Calculated properties

At the r2SCAN level, LiTi3O4 (space group P-31m) (remark: the magnetic order is undecided) shows a net spin moment of 0.25 μB/atom.
According to r²SCAN+U, V7CrMg32O40 (space group No. 83) (remark: the magnetic order is undecided) has a net spin moment of 0.01 μB/atom.
According to r2SCAN, CsAsSe2 (space group No. 14) has a net spin moment of 0.00 μB/atom.
At the r²SCAN+rVV10 level, MgAl2S4 (space group P-3m1) shows a net spin moment of 0.00 μB/atom.